r²SCAN+rVV10 run on (0001) face of beta-Si3N4 carrying 6.0 NH2 and 6.0 NH groups per square nanometer, etch step (*N)2(*NH)SiF + HF(g) + H2O(g) → (*N)2SiF2···*NH2 + H2O(g) (HF adding across the Si-N back bond (to *NH), with H2O as the proton's relay; biaxially strained by -2%), lateral cell size: 1.44 nm² finished: highest occupied level of the slab (before the step, relative to vacuum) = -4.36 eV, lowest unoccupied level of the slab (before the step, relative to vacuum) = -0.57 eV
ωB97M-V/SMD//B3LYP-D4 run on OH⁻-mediated Si–O bond scission in the SiO2 model cluster Si(OH)3-OSiH3 in water, 6 added explicit waters, c(etchant) = 1 mol/L, along the associative path (remark: this method missed its lab check) finished: electronic energy of the reactant complex relative to the separated reactants = -89.9 kJ/mol, electronic energy of the first transition state relative to the separated reactants (Si-O forms and H transfer) = -39.7 kJ/mol, electronic energy of the intermediate relative to the separated reactants (adduct) = -82.9 kJ/mol, electronic energy of the second transition state relative to the separated reactants (Si-O breaks) = -52.0 kJ/mol, electronic energy of the product complex relative to the separated reactants = -92.9 kJ/mol
LAK on r²SCAN geometries run on amorphous In-Ga oxide (In:Ga = 1:5), O atom (bonded to 3 Ga; 2.67 Å from the defect) at an O vacancy holding one H (charge +1; as H on metal; the missing O was bonded to 3 Ga; nearest metals Ga at 1.5 Å, Ga at 1.9 Å, Ga at 3.4 Å, Ga at 3.6 Å and Ga at 3.6 Å) (remark: such values missed their lab check; a learned potential made the glass; includes a lasting rearrangement of the glass) finished: quadrupole coupling C_Q of ¹⁷O = 4.81 MHz
PBEsol on HSE06 geometries run on diamond-cubic Ge (Fd-3m), Cu on Ge's site, at the measured lattice, charge -1, spin 1, about C3v symmetry, nucleus: Ge with 4 Ge at 2.45 to 2.46 Å, 8.0 Å from the atom with the most spin, mean of 6 alike (remark: the ground state is unsure; probably depends on the cell's size; sensitive to the k-mesh) finished: net spin on the atom (in its Voronoi cell) = 0.016 electrons
PBEsol on r²SCAN+rVV10 geometries run on isolated slab of 10 cation layers cleaved from bulk rutile TiO2 (P42/mnm) along the (001) plane, 3 added O per 84 Å² on each face, bound as peroxide, 2×2 supercell (remark: not checked against measurements; these methods wrongly put other TiO2 phases below rutile) finished: energy relative to the bulk rutile (P42/mnm) phase and free O2 at 0 K = 376.1 meV per cation
DD-r²SCAN run on α-quartz SiO2, Sn dopant on a Si site neighboring a P dopant on a Si site (Sn_Si–P_Si), net spin moment: 1 μB for charge 0, 0 μB for charge -1, metastable defect configuration for charge -1 (remark: such values missed their lab check) finished: relaxation energy (charge 0, from the geometry of charge -1) = 1.63 eV, Huang Rhys factor (charge 0, from the geometry of charge -1) = 57, effective phonon energy (charge 0, along the 0/-1 configuration coordinate) = 24 meV, relaxation energy (charge -1, from the geometry of charge 0) = 1.69 eV, Huang Rhys factor (charge -1, from the geometry of charge 0) = 60, effective phonon energy (charge -1, along the 0/-1 configuration coordinate) = 24 meV
r²SCAN+rVV10 run on a free-standing (100) film of 6 cation layers cut from polar orthorhombic (Pca21) Hf0.5Zr0.5O2, polar axis c, Hf and Zr in alternate planes, 1×2 cell, bare, doped with 2 Dy for Hf and 1 O vacancy per 51 Å² cell, dopants in the outermost cation layer at the face with the lower vacuum level before doping (remark: not checked against measurements; the doped film is only metastable) finished: mean change on doping in the bond vectors of cation layer 1 (counted from the face with the higher vacuum level before doping) = 0.01 Å, mean change on doping in the bond vectors of cation layer 2 (counted from the face with the higher vacuum level before doping) = 0.01 Å, mean change on doping in the bond vectors of cation layer 3 (counted from the face with the higher vacuum level before doping) = 0.03 Å, mean change on doping in the bond vectors of cation layer 4 (counted from the face with the higher vacuum level before doping) = 0.14 Å, mean change on doping in the bond vectors of cation layer 5 (counted from the face with the higher vacuum level before doping) = 0.39 Å, mean change on doping in the bond vectors of cation layer 6 (counted from the face with the higher vacuum level before doping) = 0.85 Å
r²SCAN run on In-Ga-Zn oxide (amorphous, 1:2:1 metal atomic ratio), O atom (bonded to 2 In and 1 Ga; 2.97 Å from the defect) at interstitial H (charge -1; as a hydroxyl; nearest metals Ga at 2.4 Å, Ga at 2.5 Å, In at 3.1 Å, Ga at 3.3 Å and Ga at 3.3 Å) (remark: not checked against measurements; a learned potential made the glass; metals trap two of the electrons, and in HSE06 such forms are almost never as stable as charge +1; includes a lasting rearrangement of the glass; without the cell's charged background, about 0.2 eV higher per unit of positive charge; with the core hole its sign may differ) finished: initial-state O 1s binding-energy shift (relative to its element's mean in the defect-free film) = 0.00 eV, initial-state O 1s binding-energy shift (relative to the same atom without the defect) = 0.17 eV
rev-vdW-DF2 run on the reaction CH* → C* + H* on Si/Ti-terminated Ti5Si3(0001) (remark: this method missed its lab check; the program warned about an electronic state) finished: activation barrier from the adsorbed reactant = 0.83 eV
r²SCAN on HSE06 geometries run on tetragonal GeO2, Y dopant on a Ge site (Y_Ge), charge +1, spin 1, about C2v symmetry, nucleus: Y with 8 O at 2.04 to 2.85 Å, part of the defect, 2.32 Å from the atom with the most spin finished: net spin on the atom (in its Voronoi cell) = -0.010 electrons
r²SCAN run on Ni3Si (Pm-3m), interstitial Nb (remark: not checked against measurements; a lower, disordered structure isn't counted; it pushes an atom of Ni off its site) finished: solution energy (against bulk Nb) = 4.28 eV
HSE06 on r²SCAN geometries run on amorphous In-Ga-Zn oxide (In:Ga:Zn = 3:2:1), O atom (bonded to 2 In, 1 Ga and 1 Zn; to 2 In and 1 Ga without the defect; 2.51 Å from the defect) at interstitial H (charge -1; as H on metal; nearest metals In at 1.9 Å, In at 1.9 Å, Zn at 2.3 Å, In at 2.7 Å and Ga at 3.3 Å) (remark: such values missed their lab check; a learned potential made the glass; usually not the lowest form at this charge) finished: quadrupole coupling C_Q of ¹⁷O = -1.72 MHz
HSE06 on r²SCAN geometries run on amorphous In-Ga-Zn oxide (In:Ga:Zn = 2:1:3), O atom (bonded to 1 In and 2 Ga; 3.90 Å from the defect) at an O vacancy (charge +2; the missing O was bonded to 1 In, 1 Ga and 2 Zn; nearest metals Zn at 2.2 Å, Ga at 2.3 Å, Zn at 2.4 Å, In at 2.6 Å and Zn at 3.4 Å) (remark: such values missed their lab check; a learned potential made the glass) finished: quadrupole coupling C_Q of ¹⁷O = 4.22 MHz
rev-vdW-DF2 on r²SCAN+rVV10 geometries run on a-Si:H with 10 at.% H (H12Si108 model), reaction Si-Si + H2S → Si-SH + H-Si of one molecule with one Si-Si bond, reaction at the bond whose TS lies lowest of those examined (remark: barely checked against measurements; a learned potential made the glass; probably about 0.2 eV too low, to judge by coupled cluster on molecules) finished: activation barrier (from the molecule's lowest state beside the bond) = 0.65 eV
G0W0@ωB97X-D3(BJ)//ωB97X-D3(BJ) run on gaseous ReMe3, name: trimethylrhenium (remark: not checked against measurements) finished: binding energy of occupied level 7 (counted from the highest, with levels of like energy grouped) = 11.5 eV, binding energy of occupied level 8 (counted from the highest, with levels of like energy grouped) = 13.8 eV, binding energy of occupied level 9 (counted from the highest, with levels of like energy grouped) = 14.1 eV, binding energy of occupied level 10 (counted from the highest, with levels of like energy grouped) = 14.4 eV, binding energy of occupied level 11 (counted from the highest, with levels of like energy grouped) = 21.9 eV
DLPNO-CCSD(T)/CBS//B3LYP-D4 plus ωB97M-V/SMD solvation with no outer waters run on aqueous complexation reaction [Rh(NH3)3(H2O)3]3+ + NH3 = [Rh(NH3)4(H2O)2]3+ + H2O (remark: the same calculation in ωB97M-V/SMD missed its lab check; the method's mean absolute error on like measurements is 9.5 log units) finished: log10 of the binding constant at 25 °C = 11.6